Calculated properties

crystal, space group, system, theory, remark, result
"scandium-doped ZrO2 in the polar Pca2_1 phase, Sc on 6.25% of cation sites with compensating V_O on 1.56% of O sites", -, "coherent with the (111) plane of the polar phase at -2% biaxial strain, in its own most stable orientation, one SQS supercell (Zr30Sc2O63)", HSE06 on r2SCAN+rVV10 geometries, not checked against measurements, "highest occupied state relative to that of the polar Pca2_1 film (anion alignment) 0.00 eV; CBM relative to the polar Pca21 film's CBM, anion-aligned 0.01 eV"
pair of neutral Ti and Sr atoms in vacuum, -, "ΔE = E_pair − ΣE_atom, lowest electronic state identified", scalar-relativistic CCSD(T), not checked against measurements, V(r = 0.4 Å) 2772.9 eV; V(r = 0.45 Å) 1965.6 eV; V(r = 0.5 Å) 1442.6 eV; V(r = 0.6 Å) 839.2 eV; V(r = 0.7 Å) 514.2 eV; V(r = 0.8 Å) 321.3 eV
perovskite SrTiO3/CaZrO3 (111) superlattice, -, "repeated bilayer of 1 and 1 cation planes, free of stress, monoclinic space group Pc", r2SCAN+rVV10, not checked against measurements, fractional contribution of oxygen to the valence band edge 0.95; titanium character of the conduction-band-edge states 0.75; zirconium character of the conduction-band-edge states 0.17; oxygen character of the conduction-band-edge states 0.05
monoclinic IGZO, P2/m, "missing Ga atom, ordered cations, spin moment of 0 μB in the -1 charge state and 1 μB in the -2 charge state, with the -1 state in a metastable geometry", DD-r2SCAN, "one charge is never the lowest (negative U); the same atoms are lower as another defect; a lower electronic state was found; the carrier changes its orbital on the way; such barriers missed their lab check, and real ones can be far lower", "height of the crossing point above the initial-state minimum in the configuration coordinate diagram, hole capture at q = -2 0.17 eV; Marcus-theory energy barrier to hole capture, initial charge -2 0.13 eV"
"In-Ga-Zn oxide (amorphous, 3:1:1 metal atomic ratio)", -, "In atom (neighbours O at 2.09, 2.10, 2.17, 2.20, 2.23 and 2.31 Å; nearest metal In at 3.14 Å), quenched sample no. 3, free of defects", r2SCAN ΔSCF, not checked against measurements; a learned potential made the glass, indium 3d core-level binding energy minus its mean value in the film without defects -0.28 eV
gaseous In(OH2)⁻, -, "triplet, in loosely held pieces, anion of: aquaindium", B2GP-PLYP-D3(BJ)//ωB97X-D3(BJ), "the singlet is spin-contaminated, so the true gap is probably about twice this", singlet energy relative to the triplet (without ZPE) 0.16 eV
Cl-atom loss on electron ionization of gaseous MnCl2 (products: MnCl⁺ + Cl + 2 e⁻), -, -, B2GP-PLYP-D3(BJ)//ωB97X-D3(BJ), not checked against measurements, thermochemical threshold at 0 K 12.32 eV
Ru at the fcc Cu Σ5 (310)[001] symmetric tilt GB, -, area per solute atom of 0.81 nm², r2SCAN, only its sign was checked against measurements, "effect of solute on work of separation, per solute atom, Rice-Wang (positive = cohesion-enhancing, negative = embrittling), without solute rearrangement to other surface sites 0.90 eV; change in work of separation per area, solute retained at the site exposed by cleavage 0.18 J/m2"
gas-phase reaction AlCl2(NMe2) → AlCl2 + NMe2, -, -, CCSD(T)//PBE0-D3(BJ), not checked against measurements, "bond dissociation enthalpy, ΔH_298 395.9 kJ mol⁻¹"
amorphous Si3N4 with 4.3 NH2 and 4.3 NH per nm², -, "Co(CO)3(NO) adsorbed, 1.16 nm² cell", transition-state theory on optB88-vdW//r2SCAN+rVV10, not checked against measurements; one patch of a glass that a learned potential made; the reference surface relaxed to a lower form; the slab has a lower form, k_B T² d ln k_des/dT for molecular desorption at 250 °C 0.50 eV; log10 of the rate coefficient for molecular desorption in s⁻¹ at 150 °C 10.9; log10 of the rate coefficient for molecular desorption in s⁻¹ at 250 °C 12.0; log10 of the rate coefficient for molecular desorption in s⁻¹ at 350 °C 12.8
zinc(II) oxide, -, "O-site F complexed with O-site S, charge +1, atom: S with 4 Zn at 2.22 to 2.25 Å, part of the defect", r2SCAN ΔSCF, "such values missed their lab check, which had only other elements", "ΔE_B(S 2p) relative to S_O (q = 0) 0.51 eV; initial-state term of ΔE_B(S 2p) (reference: S on the O site, defect charge 0) 0.50 eV; final-state contribution to the S 2p core-level shift relative to S on the O site in charge state 0 0.01 eV"
wurtzite BeO, P63mc, "Mg on Be's site, neutral, 1e20 defects/cm³, averaged over directions", r2SCAN + T-matrix and Boltzmann transport, this method missed its lab check, κ_lat at room temperature with the defects modeled as pure mass disorder 242 W/mK; κ_lat at room temperature with the defect modeled as a pure force-constant perturbation 227 W/mK